First-principles data

| Crystal | Symmetry | Theory | Result |
|---|---|---|---|
| La2BiAlO6 | P-6m2, #187 | revPBE | calculated band gap 2.49 eV |
| LiCaHfNbO6 | F-43m | MACE-MPA-0 (machine-learned potential) | formation energy -2.95 eV/atom |